DFT results

TaPd2 in Cmcm by DFT-HSE06 (remark: doubtful) -> bulk modulus 228 GPa
RbKH2Cl4 in I422 by DFT-r2SCAN -> static dielectric constant 8
Mo3S3Se2Te in Cm, -1.5% biaxial strain in the (001) plane by r2SCAN+D3(BJ) -> calculated smallest direct gap 1.467 eV
InSb in P4/nmm, in the InBi lattice by HISS (remark: doubtful) -> density of states within about 0.2 eV of the Fermi level 0.207 states/eV per atom, mean Fermi velocity 5.242 10⁵ m/s
Zr2HfC2N in P-3m1 by DFT-r2SCAN -> phonon-limited resistivity at 300 K 12 μΩ cm
Cs2TlCl3 in Immm, biaxially strained by +1.5% in the (001) plane, cell otherwise fixed by SCAN0 -> calculated band gap 5.9 eV
ZnBiI in Cmcm, +1.6% strain applied along the [001] axis by r2SCAN+D3(BJ) -> energy relative to the unstrained cell 1.070 meV/atom, uniaxial stress, positive in tension 0.594 GPa
SrMgC4 in Cmmm by DFT-PBEsol -> lowest optical phonon at the zone centre (negative if imaginary) -168.3 cm⁻¹, mean electronic relative permittivity 3.748, long-wavelength refractive index (mean over directions) 1.936
MgCdSi2P4 in I-4 by DFT-r2SCAN (remark: without LO-TO splitting) -> highest zone-center phonon 479 cm⁻¹
Mg2ScPd3 in P4/mmm, +3% uniaxial strain along [110] by PET-OMAD-S (machine-learned potential) -> energy relative to the unstrained cell 4.285 meV/atom, uniaxial stress, positive in tension 3.120 GPa
Sn4GeTe5 in R-3m by PBE0 -> calculated band gap 0.7 eV
NbMo in C2/m by DFT-r2SCAN -> density of states within about 0.2 eV of the Fermi level 0.632 states/eV per atom, Drude plasma energy (mean over directions) 7.208 eV, resistivity times mean free path, ρλ (mean over directions) 7.414 10⁻¹⁶ Ω m²
B4PBiSb2 in R3m by N12 (remark: doubtful: the gap is so narrow that the bands may be inverted) -> electron effective mass 0.39 electron masses
HfTiP in P-62m by DFT-HSE06 -> density of states within about 0.2 eV of the Fermi level 0.510 states/eV per atom
Au3AgZn4 in R-3m, shear strain of +1.12% between the [0001] and [11-20] directions by DFT-HSE06 -> calculated band gap 0.0 eV
PbSe2 in I4/mcm, -1.5% strain applied along the [100] axis by sX-LDA -> energy relative to the unstrained cell 0.644 meV/atom, uniaxial stress, positive in tension -0.516 GPa
Ba2La2O2Se3 in C2/m by DSH+SOC -> calculated band gap 3.2 eV
BaLaTe2 in R-3m, +1% biaxial strain parallel to (0001) by DFT-HSE06 (remark: without LO-TO splitting) -> highest zone-center phonon 135 cm⁻¹
K4STe in R-3m by DFT-HSE06 -> calculated smallest direct gap 2.783 eV
Cd3SnTe4 in R-3m, in the Pb3SnTe4 lattice by r2SCAN+rVV10 -> density of states within about 0.2 eV of the Fermi level 0.183 states/eV per atom
YbHgSn in P63mc, +1% biaxial strain parallel to (0001) by MACE-MPA-0 (machine-learned potential) -> energy relative to the unstrained cell 2.109 meV/atom, mean in-plane stress, positive in tension 1.276 GPa
TiPtPd2 in Cmcm by DFT-r2SCAN -> electron-phonon coupling constant λ 0.196, electrons' mean free path at 300 K 20.14 nm
Sn2Cu in I4/mcm by r2SCAN+SOC -> volume 21 Å³ per atom
Sr2AlNbO6 in I4/m, +2.4% strain applied along the [110] axis by DFT-r2SCAN (remark: doubtful) -> lowest optical phonon at the zone centre (negative if imaginary) -44.66 cm⁻¹, mean electronic relative permittivity 4.232, long-wavelength refractive index (mean over directions) 2.057